compound & case & theory & remark & result \\
\hline
am-Ga$_2$O$_3$ & nearest metal to an H on metal at interstitial H (charge -1) & HSE06 on r2SCAN geometries & such values missed their lab check; a learned potential made the glass; some sites aren't minima in HSE06; some sites include a lasting rearrangement of the glass; most sites probably have a lower form & mean ⁷¹Ga quadrupolar coupling strength C_Q (magnitude) over 3 sites bonded to 5 O and 1 H 23.0 MHz \\
amorphous ternary oxide containing indium and gallium in a mole ratio of 1 to 5 & metal atom (of those within 4 Å) whose 1s level changes most at an O vacancy (charge +2) & HSE06 on r2SCAN geometries & such values missed their lab check; a learned potential made the glass; some sites include a lasting rearrangement of the glass & magnitude of the ⁷¹Ga quadrupole coupling constant C_Q, averaged over 32 sites where the metal is Ga 25.7 MHz; lower end of the range of unsigned ⁷¹Ga quadrupole couplings C_Q at 32 such gallium sites 11.0 MHz; largest absolute ⁷¹Ga NQCC (C_Q) across 32 sites where that atom is Ga 49.0 MHz; site-to-site variation (1σ) in the magnitude of the ⁷¹Ga nuclear quadrupole coupling constant C_Q among 32 gallium sites 8.4 MHz; average absolute ⁷¹Ga C_Q of the 28 Ga sites with 4 O bonds 26.3 MHz; average absolute ⁷¹Ga C_Q of the 4 Ga sites with 5 O bonds 21.6 MHz \\
amorphous In-Ga-Zn-O (In:Ga:Zn = 1:4:1) & metal with a share of the trapped electrons at an O vacancy (charge 0) & r²SCAN & such values missed their lab check; a learned potential made the glass; some sites include a lasting rearrangement of the glass & largest absolute ⁷¹Ga NQCC (C_Q) across 44 sites where that atom is Ga 35.5 MHz; site-to-site variation (1σ) in the magnitude of the ⁷¹Ga nuclear quadrupole coupling constant C_Q among 44 gallium sites 6.6 MHz; average absolute ⁷¹Ga C_Q of the 34 Ga sites with 3 O bonds 22.8 MHz; average absolute ⁷¹Ga C_Q of the 10 Ga sites with 4 O bonds 14.2 MHz \\
amorphous In-Ga-Zn-O (In:Ga:Zn = 3:1:1) & metal with a share of the trapped electrons at interstitial H (charge -1; with two electrons trapped on metals) & HSE06 on r2SCAN geometries & such values missed their lab check; a learned potential made the glass; most sites may ionize in a larger cell; most sites include a lasting rearrangement of the glass; most sites are probably less stable than at charge +1 & magnitude of the ⁷¹Ga quadrupole coupling constant C_Q, averaged over 9 sites where the metal is Ga 23.3 MHz; lower end of the range of unsigned ⁷¹Ga quadrupole couplings C_Q at 9 such gallium sites 11.5 MHz; largest absolute ⁷¹Ga NQCC (C_Q) across 9 sites where that atom is Ga 40.8 MHz; site-to-site variation (1σ) in the magnitude of the ⁷¹Ga nuclear quadrupole coupling constant C_Q among 9 gallium sites 10.3 MHz \\
amorphous ternary oxide containing gallium and zinc in a mole ratio of 1 to 1 & nearest metal to an H on metal at an O vacancy holding one H (charge -1; with two electrons trapped on metals) & HSE06 on r2SCAN geometries & such values missed their lab check; a learned potential made the glass; some sites may ionize in a larger cell; some sites include a lasting rearrangement of the glass & magnitude of the ⁷¹Ga quadrupole coupling constant C_Q, averaged over 11 sites where the metal is Ga 18.5 MHz; lower end of the range of unsigned ⁷¹Ga quadrupole couplings C_Q at 11 such gallium sites 9.2 MHz; largest absolute ⁷¹Ga NQCC (C_Q) across 11 sites where that atom is Ga 31.1 MHz; site-to-site variation (1σ) in the magnitude of the ⁷¹Ga nuclear quadrupole coupling constant C_Q among 11 gallium sites 5.8 MHz \\